Computed values

Q: What does PBE bands corrected to HSE06 with PBE electron-phonon scattering, in energy-diffusion and device equations give for a diamond-cubic carbon layer with a thickness of 10 µm and a doping concentration of 1×10¹⁶ cm⁻³?
A: The VBD is 1380 V.

Q: What does VASP (PBE) give for a 21 µm thick 3C-BN layer doped at 2 × 10¹⁵ cm⁻³?
A: The VBD is 6560 V, the field at which the electron impact ionization coefficient reaches 10⁴ cm⁻¹ is 7.30 MV/cm and the hole impact ionization threshold energy is 6.45 eV.

Task: estimate the PBE bands corrected to HSE06 with PBE electron-phonon scattering, in energy-diffusion and device equations result for a 2H-BP drift region with a thickness of 20 µm and a doping level of 2 × 10¹⁵ cm⁻³.
Answer: VBD 933 V and peak field Epk at the breakdown voltage 0.867 MV/cm

Q: What does VASP (PBE) give for a 20 µm thick 3C-SiC layer doped at 7 × 10¹⁵ cm⁻³?
A: The VBD is 490 V, the peak field Epk at the breakdown voltage is 1.09 MV/cm and the field at which the electron impact ionization coefficient reaches 10⁴ cm⁻¹ is 1.08 MV/cm.

Q: What does PBE bands corrected to HSE06 with PBE electron-phonon scattering, in energy-diffusion and device equations give for 5 µm of 3C-AlGaN2, doped to 1.8e16 cm⁻³?
A: The VBD is 1150 V and the peak field Epk at the breakdown voltage is 3.23 MV/cm.

Task: estimate the PBE bands corrected to HSE06 with PBE electron-phonon scattering, in energy-diffusion and device equations result for a 2H-GaN drift region with a thickness of 16 µm and a doping level of 4 × 10¹⁵ cm⁻³.
Answer: VBD 2020 V

Q: What does diode avalanche simulation with ionisation coefficients from HSE06-matched PBE bands and PBE phonons give for a 1.4 µm Al3InP4 region doped to a level of 3 × 10¹⁶ per cm³?
A: The VBD is 72.5 V.

Q: What does VASP (PBE) give for a 1.8 µm GaP region doped to a level of 1 × 10¹⁶ per cm³?
A: The VBD is 64.1 V, the impact ionisation threshold for electrons is 2.74 eV and the electron drift velocity under breakdown conditions is 0.714 10⁷ cm/s.

Q: What does VASP (mBJ) give for 20 um 4H-B2AsP (dopant conc. 7E+15 cm-3)?
A: The VBD is 600 V, the peak field Epk at the breakdown voltage is 1.23 MV/cm and the field at which the electron impact ionization coefficient reaches 10⁴ cm⁻¹ is 1.41 MV/cm.

Task: estimate the VASP (mBJ) result for 20 µm of 3C-AlGaN2, doped to 4e15 cm⁻³.
Answer: VBD 5530 V, peak field Epk at the breakdown voltage 3.59 MV/cm, log10 of the tunneling current at the breakdown voltage -12 A/cm² and field at which the electron impact ionization coefficient reaches 10⁴ cm⁻¹ 4.12 MV/cm

Task: estimate the PBE bands corrected to HSE06 with PBE electron-phonon scattering, in energy-diffusion and device equations result for 20 um 4H-Al3GaN4 (dopant conc. 4E+15 cm-3).
Answer: VBD 7210 V

Task: estimate the VASP (mBJ) result for a 6-µm-thick 2H-AlN drift layer doped to 1 × 10¹⁶ cm⁻³.
Answer: VBD 3920 V, log10 of the tunneling current at the breakdown voltage -9.57 A/cm² and field at which the electron impact ionization coefficient reaches 10⁴ cm⁻¹ 6.76 MV/cm